Calculated properties

a free-standing (100) film of 6 cation layers cut from β (C2/m) Ga2O3, indexed on a 12.2 × 3.0 × 5.8 Å cell, 2×1 cell, bare, doped with 1 Sc for Ga per 35 Å² cell, dopants in the outermost cation layer
functional: LDA on r²SCAN+rVV10 geometries
remark: not checked against measurements
solution energy (taking up bixbyite Sc2O3 and giving off β-Ga2O3): 0.130 eV per Sc
change on doping in the vacuum-level step (face near the dopants minus far face): -0.30 eV